First-principles data

According to LAK on r²SCAN geometries, an H atom (neighbours In at 1.87 Å (which has 3 O), In at 2.28 Å (5 O), In at 2.43 Å (5 O); nearest O at 2.59 and 2.70 Å) at an O vacancy holding two H (charge 0; as two H on metals; the missing O was bonded to 4 In; nearest metals In at 1.7 Å, In at 2.4 Å, In at 2.4 Å, In at 2.8 Å and Zn at 3.7 Å) in amorphous oxide of In and Zn in the atomic ratio 2:1 (remark: such values missed their lab check, which had only other elements; a learned potential made the glass; includes a lasting rearrangement of the glass) has a ²H quadrupole coupling constant C_Q of 0.041 MHz and an electric field gradient asymmetry parameter of 0.16. At the PBEsol on HSE06 geometries level, a H interstitial neighboring a H interstitial in zircon (ZrSiO₄) (charge +1, spin 1/2, about C1 symmetry, nucleus: Zr with 8 O at 2.16 to 2.49 Å, with the most spin) (remark: not checked against measurements; this charge is never the stable one) shows a quadrupolar coupling constant of ⁹¹Zr of -43.7 MHz.